DFT results

Within r2SCAN, O2SnV [R-3m] is found to have a modulus of rigidity (G) of 55 GPa and a Young's modulus E of 144 GPa.
Cd2HgSb4Zn [P21] was studied in r2SCAN, where its ρ equals 7.20 g/cm3, its energy above the convex hull of competing phases equals 37 meV per atom and its cohesive energy E_c equals 1.84 eV per atom.
Within Boltzmann equation in r2SCAN, MgSi10C10 [R3m] (temperature: 300) is found to have a mean κ_lat at T = 300 K obtained by solving the phonon Boltzmann equation with r2SCAN force constants of 109.79 W/(m K), a smallest principal value of the lattice thermal conductivity tensor at 300 K from the Boltzmann transport equation with r²SCAN of 47.85 W/(m K), a lattice thermal conductivity anisotropy ratio κ_max/κ_min at 300 K (BTE, r2SCAN) of 2.94, a mean phonon Γ/ω at 300 K (r2SCAN BTE) of 0.29 % and a coherence fraction κ_C/(κ_P + κ_C) at 300 K from r2SCAN BTE calculations of 0.24 %.
Within HSE06, CsNOSn [Pbca] is found to have a calculated direct band gap of 2.31 eV.
B4ReTc [Pmm2] was studied in r2SCAN, where its enthalpy of formation equals -0.40 eV per atom.
Within r2SCAN, MnO5Ti2 [C2/c] is found to have a ρ of 4.40 g/cm3, an energy above the convex hull of competing phases of 33 meV per atom and a cohesive energy E_c of 6.32 eV per atom.
I7Nb3S [C2/m] was studied in r2SCAN+D4, where its modulus of rigidity (G) equals 7 GPa and its Young's modulus E equals 19 GPa.
Within HSE06, AsBiO3 [P213] is found to have a calculated energy gap of 4.38 eV.